Calculations on Y2S3 (space group R-3, #148) with DFT-r2SCAN (remark: without LO-TO splitting) yield a highest zone-center phonon of 335 cm⁻¹.
With DFT-HSE06, we obtain for LaRu2Ge2 (space group I4/mmm, #139) (keeping the LaCo2Ge2 lattice) (remark: without LO-TO splitting) a highest zone-center phonon of 324 cm⁻¹.
Calculations on CsRb3TeHI (space group Imm2, #44) ([100]–[010] shear strain: +1.5%) with DD-PBE0 yield a calculated band gap of 3.90 eV.
Calculations on SrCaAsBr (space group R3m, #160) with DFT-PBEsol yield a formation energy of -1.62 eV per atom.
With PET-OMAD-S (machine-learned potential), we obtain for In4P3Te (space group Pm-3m, #221) a bulk modulus of 71 GPa.
Calculations on Cd6S2Te3Se (space group Cm, #8) with PET-MAD-S 1.6 (machine-learned potential) yield a shear modulus (Hill average) of 14.12 GPa, a Young's modulus (Hill average) of 38.32 GPa, a highest zone-centre vibration of the computed cell of 260.9 cm⁻¹, an energy of mixing from Cd3STe2 and Cd3SSe2 in the P3m1 structure of 4.344 meV/atom, a Poisson's ratio (Hill average) of 0.357 and a longitudinal speed of sound in a polycrystal of 3.421 km/s.
Calculations on A15 Mo3Ir (+1% strain applied along the [111] axis) with HSE12 yield a density of states within about 0.2 eV of the Fermi level of 0.697 states/eV per atom, an energy relative to the unstrained cell of 1.274 meV/atom and a uniaxial stress, positive in tension of 2.557 GPa.
Calculations on Cd2ZnTe3 (space group P3m1, #156) with OFR2 yield a volume of 32.1 Å³ per atom.
With PET-OMat-S (machine-learned potential), we obtain for ZrTaRu (space group I4mm, #107) a lowest optical phonon at the zone centre (negative if imaginary) of 144.4 cm⁻¹.
With DFT-PBEsol, we obtain for GeSi10C (space group P3m1, #156) (under biaxial strain of +0.75% in the (11-20) plane) an energy relative to the unstrained cell of 1.193 meV/atom and a mean in-plane stress, positive in tension of 1.469 GPa.
Calculations on NbPt3 (space group P63/mmc) with DFT-PBEsol yield an elastic constant C33 of 449.3 GPa, an elastic constant C44 of 75.95 GPa, a highest zone-centre vibration of the computed cell of 190.0 cm⁻¹, a Poisson's ratio (Hill average) of 0.329, a longitudinal speed of sound in a polycrystal of 4.835 km/s and a transverse speed of sound in a polycrystal of 2.440 km/s.
With DFT-PBEsol, we obtain for GeC (space group P-6m2) (-3% biaxial strain in the (0001) plane, other dimensions held) an energy relative to the unstrained cell of 36.11 meV/atom and a mean in-plane stress, positive in tension of -16.80 GPa.
Calculations on ordered Ti0.5Zr0.5TaSi (space group I4mm, #107) with DFT-r2SCAN yield a lattice constant a of 3.801 Å, a lattice constant c of 14.43 Å, a density of 8.876 g/cm³ and a mean distance to the nearest neighbour of 2.700 Å.
Calculations on BeCd2Se3 (space group P3m1, #156) with PET-OMAD-S (machine-learned potential) yield a volume of 24.2 Å³ per atom.
With r²SCAN+rVV10, we obtain for SrTa2S5O (space group Cm) (-1% uniaxial strain along [001]) an energy relative to the unstrained cell of 0.221 meV/atom and a uniaxial stress, positive in tension of -0.310 GPa.
With SevenNet-0 (machine-learned potential), we obtain for W3Ta2C5 (space group P-6m2) a lowest optical phonon at the zone centre (negative if imaginary) of 53.79 cm⁻¹.
With DFT-r2SCAN, we obtain for SrLaZn2Si2 (space group P-3m1, #164) a phonon-limited resistivity at 300 K of 75.8 μΩ cm.
With LAK, we obtain for chalcopyrite BeGeN2 a hole mass (harmonic mean over directions) of 0.546 m_e.
Calculations on KCdSbBr3Cl3 (space group P1, #1) with DFT-PBEsol yield a static dielectric constant of 11.2.
With DFT-PBEsol, we obtain for TiIr2Ga (space group I4/mmm, #139) a resistivity times mean free path, ρλ (mean over directions) of 14.06 10⁻¹⁶ Ω m², a resistivity times mean free path, ρλ (in the basal plane) of 64.62 10⁻¹⁶ Ω m², a resistivity times mean free path, ρλ (along c) of 5.482 10⁻¹⁶ Ω m², a Poisson's ratio (Hill average) of 0.307, a longitudinal speed of sound in a polycrystal of 5.246 km/s and a transverse speed of sound in a polycrystal of 2.770 km/s.
With PET-OMat-S (machine-learned potential), we obtain for Ca10CuAg (space group I4/mmm, #139) (under biaxial strain of -1.2% in the (110) plane) a lowest optical phonon at the zone centre (negative if imaginary) of 47.70 cm⁻¹.
With MEAM (force field), we obtain for FePd (space group I4_1/amd, #141) (under biaxial strain of -0.5% in the (001) plane) (remark: without LO-TO splitting) a highest zone-center phonon of 207 cm⁻¹.
Calculations on W3Rh (space group Immm, #71) with DFT-r2SCAN yield a volume of 15.5 Å³ per atom.
With DFT-PBEsol, we obtain for Nb3Ru4Al (space group I4/mmm, #139) a bulk modulus of 251 GPa.
Calculations on CoNi5 (space group P4/mmm, #123) (-1.6% strain applied along the [110] axis) with HSE03 yield a calculated band gap of 0.00 eV.
Calculations on CuAuSn (space group I4/mmm) (+4.5% uniaxial strain along [110]) with DFT-HSE06 yield a volume of 18.6 Å³ per atom.
Calculations on Na2Li2SSe (space group P4mm) with DD-RSH-CAM yield a calculated smallest direct gap of 4.505 eV.
Calculations on RhCu2Zn4 (space group I4/mmm, #139) (keeping the RhPt2Zn4 lattice) with DFT-r2SCAN yield a mean distance to the nearest neighbour of 2.593 Å and a mean distance from the Cu site to its 12 nearest neighbours of 2.742 Å.
Calculations on LuGaNb2O8 (space group Cm) with DFT-r2SCAN yield a static dielectric constant of 19.4.
Calculations on B3PAsSb (space group Cm, #8) (-0.8% strain applied along the [100] axis) with DFT-PBEsol yield a volume of 14.1 Å³ per atom.
Calculations on GaNbO4 (space group I-4) (+1% uniaxial strain along [110]) with DFT-PBEsol (remark: without LO-TO splitting) yield a highest zone-center phonon of 1011 cm⁻¹.
Calculations on SrCa (space group R-3m) (on the lattice of BaCa) with DFT-PBEsol yield a phonon-limited resistivity at 300 K of 22.9 μΩ cm.